Computed values

formula; space group; system; theory; remark; formation energy [eV]
In₅AgCa₂; #139; neutral antisite In on the Ag sublattice, 32-atom simulation cell, with respect to the elemental phases; DFT (LDA); doubtful: it includes the strain energy of another functional's geometry; -0.69
MgZn7SSe7; Cm; neutral Mg-on-Zn antisite (site 5 of 5), 32-atom cell, from the pure elements; DFT-PBEsol; -; -1.06
La2Pt2SbP; P3m1; neutral Sb-on-P antisite, 24-atom cell, from the pure elements; DFT-HSE06; doubtful: it includes the strain energy of another functional's geometry; 0.30
Y4RuIr2; R-3m; neutral Y vacancy (7-fold site), 28-atom cell, from the pure elements; MACE-MPA-0 (machine-learned potential); -; 3.61
2H-VSe2; P63/mmc; neutral Se interstitial, 24-atom cell, V-rich; N12; doubtful: it includes the strain energy of another functional's geometry; 2.43
PbCdBr2I2; C2/m; neutral Cu interstitial, 36-atom cell, from the pure elements; MACE-MPA-0+D3(BJ) (machine-learned potential); -; 1.14
TiCu₄Te₄; #121; neutral Ti monovacancy, 36-atom simulation cell, with respect to the elemental phases; DFT-PBEsol; doubtful; 2.89
ordered ZnS₀.₅Se₀.₂₅Te₀.₂₅; #156; neutral Zn monovacancy (site 1 of 8), 48-atom simulation cell, with respect to the elemental phases; DFT-HSE06; doubtful: it includes the strain energy of another functional's geometry; 2.80